Computed values

| Formula | Symmetry | Case | Functional | K_0 [GPa] | observed |
|---|---|---|---|---|---|
| As1 Ga1 | - | - | PBEsol | 69 | bulk modulus = 77 GPa (zincblende) |
| delta′-LiAl3 | - | - | PBEsol | 67 | - |
| Ir1 Pt1 W2 | #25 | - | SevenNet-l3i5 (machine-learned potential) | 319 | - |
| Ag1 Pt2 Ti1 | #187 | - | r2SCAN | 165 | - |
| TiInN2 | P4/nmm | 2 + 2 superlattice | PET-MAD-S 1.6 (machine-learned potential) | 208 | - |
| InGaAlN3 | P3m1 | - | PET-MAD-S 1.6+D3(BJ) (machine-learned potential) | 180 | - |
| La1 Pb1 Pd2 | #123 | - | LDA | 103 | - |
| antifluorite Li2S | #225 | - | PBEsol | 42 | bulk modulus = 52 GPa |
| In4 P3 Sb1 | #121 | - | PET-OMAD-S (machine-learned potential) | 57 | - |
| La1 Pb1 Sn2 | #123 | - | PET-OMAD-S (machine-learned potential) | 54 | - |
| zinc-blende BAs | - | at p = 6 GPa | PBEsol | 165 | BAs (cubic, F-43m) at ambient pressure: bulk modulus = 148 GPa |
| FeB-type LaSi | - | - | PET-OMAD-S (machine-learned potential) | 66 | - |